At the MACE-MPA-0 (machine-learned potential) level, ordered InAs₀.₅Sb₀.₅ [P3m1, no. 156] shows an E_f of -0.17 eV atom⁻¹. At the DFT (PBEsol) level, CuIn₂ [C2/m, no. 12] shows an E_f of 0.09 eV atom⁻¹. At the PBE+U level, Gd₃Cu₂Ga₇ [R3̄m, no. 166] shows an E_f of -0.48 eV atom⁻¹. According to DFT-LDA, NbSnS4 [P-3m1] has an E_f of -0.83 eV atom⁻¹. At the PBE+D3(BJ) level, Au₅HI₄ [I4/mmm, no. 139] shows an E_f of 0.02 eV atom⁻¹. According to DFT-LDA, Ti₃VSi₈ [C222, no. 21] has an E_f of -0.66 eV atom⁻¹. According to r2SCAN meta-GGA, ordered Si₂.₅Ge₀.₅Sb₄ [Pm, no. 6] (remark: doubtful: it includes the strain energy of another functional's geometry) has an E_f of 0.41 eV atom⁻¹. According to optB88-vdW, KCaCl₃ [Pm3̄m, no. 221] has an E_f of -2.58 eV atom⁻¹. Experiment gives KCaCl3 (orthorhombic, Pnma) a formation enthalpy of -1244.3 kJ/mol (298 K). At the DFT (PBE) level, InGa₂AlAs₄ [Cm, no. 8] shows an E_f of -0.33 eV atom⁻¹. At the DFT (PBEsol) level, ordered CdTe₀.₇₅Se₀.₂₅ [R3m, no. 160] shows an E_f of -0.29 eV atom⁻¹. According to MACE-MPA-0 (machine-learned potential), Ge₁₁C [P3m1, no. 156] has an E_f of 0.22 eV atom⁻¹. At the PW91 level, ZnLu₂S₄ [Fd3̄m, no. 227] (remark: doubtful: it includes the strain energy of another functional's geometry) shows an E_f of -1.73 eV atom⁻¹. According to PBE+U, Ba₄AgV₃O₁₂ [Im3̄m, no. 229] has an E_f of -2.60 eV atom⁻¹. According to DFT (PBE), Mg₃NiBi [P4₂/mnm, no. 136] has an E_f of -0.09 eV atom⁻¹. At the DFT (PBE) level, Ti2NiSi [I-4m2] (remark: doubtful: it includes the strain energy of another functional's geometry) shows an E_f of -0.47 eV atom⁻¹. At the DFT-LDA level, CuInO₂ [P4mm, no. 99] shows an E_f of -0.91 eV atom⁻¹. According to revPBE, α2-Ti₃Al (remark: doubtful: it includes the strain energy of another functional's geometry) has an E_f of -0.28 eV atom⁻¹. Experimentally, it has a formation enthalpy of -23.5 kcal/mol (298 K). At the rSCAN level, ordered Ta₀.₅Nb₀.₅P [P6̄, no. 174] (remark: doubtful: it includes the strain energy of another functional's geometry) shows an E_f of -0.52 eV atom⁻¹. According to DFT-LDA, GeBi₂Se₂Te₂ [I4̄m2, no. 119] has an E_f of -0.12 eV atom⁻¹. According to PET-OMat-S (machine-learned potential), Nb₃CoNi₄Si₄ [Pm, no. 6] has an E_f of -0.61 eV atom⁻¹. At the DFT (PBE) level, MoRe₃S₄Te₄ [R3m, no. 160] shows an E_f of -0.43 eV atom⁻¹. At the DFT (PBE) level, MgCdGaAl₃O₈ [R3m, no. 160] (remark: doubtful: it includes the strain energy of another functional's geometry) shows an E_f of -2.57 eV atom⁻¹. At the PET-OMat-S (machine-learned potential) level, ThPd₄Al₈ [I4/mmm, no. 139] shows an E_f of -0.69 eV atom⁻¹. At the DFT (PBEsol) level, 4Hb-TaS₂ [P6₃/mmc, no. 194] (remark: doubtful: it includes the strain energy of another functional's geometry) shows an E_f of -1.13 eV atom⁻¹. Experiment gives TaS2 (hexagonal) a formation enthalpy of -354 kJ/mol (298 K). According to DFT (PBEsol), In2Ga3NAs4 [R3m] has an E_f of -0.16 eV atom⁻¹. According to DFT-LDA, BaSnHfZrO₆ [I4̄, no. 82] (remark: doubtful: it includes the strain energy of another functional's geometry) has an E_f of -3.28 eV atom⁻¹. At the SevenNet-0 (machine-learned potential) level, Rh₂NiCu₂ [Immm, no. 71] shows an E_f of 0.05 eV atom⁻¹. According to DFT-LDA, Zr2SnMoSe8 [P2/m] (remark: doubtful: it includes the strain energy of another functional's geometry) has an E_f of -0.79 eV atom⁻¹. At the DFT-LDA level, SnHf₂O₆ [C2, no. 5] (remark: doubtful: it includes the strain energy of another functional's geometry) shows an E_f of -2.84 eV atom⁻¹. According to DFT (PBE), Sc₆Fe₂Sn [Immm, no. 71] has an E_f of -0.30 eV atom⁻¹. According to DFT-LDA, CuZn3O4 [C2/m] has an E_f of -1.30 eV atom⁻¹. According to DFT (PBE), K₂Au₂I₃Cl₃ [Fmm2, no. 42] has an E_f of -0.89 eV atom⁻¹.